DFT results

trigonal ScGaAs2 (P3m1) / PW91 / orientationally averaged effective hole mass (harmonic average) 0.175 m0
RbAgO (I4/mmm), on the lattice of CsAgO / PBEsol (remark: doubtful) / orientationally averaged effective hole mass (harmonic average) 4.118 m0
monoclinic GaIn2BP4 (Pm), sheared by +1.5% between the [010] and [001] axes / PBE (remark: doubtful: the gap is so narrow that the bands may be inverted) / orientationally averaged effective hole mass (harmonic average) 0.175 m0
HfSnS4 (P3m1), +2% biaxial strain in the (0001) plane / PBE+D3(BJ) / orientationally averaged effective hole mass (harmonic average) 0.775 m0 / strain energy E_s 8.071 meV per atom / average of the two in-plane principal stresses (tension taken as positive) 2.935 GPa
trigonal InGa3S4 (P3m1) / LDA / orientationally averaged effective hole mass (harmonic average) 0.355 m0
rhombohedral Ga4AlP5 (R3m), (0001) in-plane biaxial strain of -2.25%, no out-of-plane cell relaxation / LDA / orientationally averaged effective hole mass (harmonic average) 0.248 m0 / strain energy E_s 15.21 meV per atom / average of the two in-plane principal stresses (tension taken as positive) -5.608 GPa
W3MoSe8 (P-6m2), -3% biaxial strain in the (0001) plane / LAK / orientationally averaged effective hole mass (harmonic average) 0.610 m0
trigonal SnZnSeTe (P3m1) / PBEsol+U+SOC (remark: doubtful) / orientationally averaged effective hole mass (harmonic average) 0.455 m0
orthorhombic Ti2N2O (Cmc21), -1.5% biaxial strain parallel to (010) / GLLB-SC (remark: doubtful) / orientationally averaged effective hole mass (harmonic average) 2.316 m0
monoclinic Zn6SSe5 (Cm) / LDA / orientationally averaged effective hole mass (harmonic average) 0.273 m0
B2PN, sheet, uniaxial strain of -0.8% parallel to the shortest primitive vector / GFN1-xTB (tight binding) / orientationally averaged effective hole mass (harmonic average) 0.336 m0 / strain energy E_s 1.233 meV per atom / uniaxial stress (tension positive) -1.346 N/m
orthorhombic Ga3P2As (Imm2), ε = +2.4% along [001], all other strain components zero / r²SCAN / orientationally averaged effective hole mass (harmonic average) 0.180 m0 / strain energy E_s 4.945 meV per atom / uniaxial stress (tension positive) 3.144 GPa
monoclinic CaVAsO6 (Cm), (001) in-plane biaxial strain of +1%, no out-of-plane cell relaxation / PBEsol (remark: doubtful) / orientationally averaged effective hole mass (harmonic average) 6.446 m0
CdSeMoO6, sheet, +1.5% equibiaxial in-plane strain / r²SCAN / orientationally averaged effective hole mass (harmonic average) 2.334 m0 / strain energy E_s 2.158 meV per atom / mean in-plane 2D stress (positive = tensile) 1.886 N/m
hexagonal In2SeS (P-6m2) / GLLB-SC / orientationally averaged effective hole mass (harmonic average) 0.266 m0
Na2YAuCl6 (Fm-3m), at 4 GPa / GLLB-SC / orientationally averaged effective hole mass (harmonic average) 0.735 m0